| Formula | Symmetry | System | Theory | Remark | Result |
|---|---|---|---|---|---|
| monoclinic SnGeSiN4 | Pm | -0.5% biaxial strain in the (100) plane | SevenNet-l3i5 (machine-learned potential) | - | energy relative to the unstrained cell 0.474 meV/atom; mean in-plane stress, positive in tension -1.123 GPa |
| trigonal Sc2BN3 | P-3m1 | - | LDA | doubtful: the cell is unstable against strain in DFT | elastic constant C11 180.2 GPa; elastic constant C12 438.7 GPa; elastic constant C13 136.0 GPa; elastic constant C33 502.6 GPa; elastic constant C44 -26.26 GPa |
| tetragonal ordered Ti0.5Zr0.5GeO4 | I-4m2 | - | MACE-MPA-0 (machine-learned potential) | - | volume 11.5 Å³ per atom |
| orthorhombic Ta2GeC | Immm | - | PBE | - | density of states within about 0.2 eV of the Fermi level 0.287 states/eV per atom; mean Fermi velocity 4.873 10⁵ m/s |